Computed values

According to r2SCAN+rVV10, CeBaSb2 (R-3m) has a K0 of 45 GPa.